Computed values

1. reconstructed bare monoclinic HfO<sub>2</sub>(001) with 2.8 nm⁻² of O sites then each taken by 2 Cl, recoil ejection of HfCl from the surface, single trajectory, 12.06 eV kick to the whole HfCl group along the outward normal (3 Hf-O and 1 Hf-Cl surface bonds, Hf 2.27 Å below the topmost atom), 1.06 nm² surface cell at 0 K: r²SCAN molecular dynamics (remark: may be off, as the trajectory didn't conserve energy well) angle of its flight from the normal (as the HfCl2O comes clear) 42 degrees, kinetic energy of its lateral motion (as the HfCl2O comes clear) 0.75 eV, kinetic energy of its rotation and vibration (as the HfCl2O comes clear) 0.74 eV, kinetic energy of the slab (as the HfCl2O comes clear) 1.86 eV, largest displacement in the slab (as the HfCl2O comes clear) 0.74 Å